Simulation summary

According to r2SCAN+U, NiCoFeF6 (nickel cobalt iron fluoride) (space group P4_2nm, No. 102) has a number of electrons in occupied 3d states per Ni atom of 8.1, a Ni 3d-band center vs. VBM (occupied states) of -3.85 eV, a number of electrons in occupied 3d states per Co atom of 7.1, a Co 3d-band center vs. VBM (occupied states) of -3.43 eV, a number of electrons in occupied 3d states per Fe atom of 6.1 and a Fe 3d-band center vs. VBM (occupied states) of -3.22 eV.
According to r2SCAN meta-GGA, AgCuCdCl4 (silver copper cadmium chloride) (space group Imma, No. 74) has an electron effective mass of 0.34 m_0.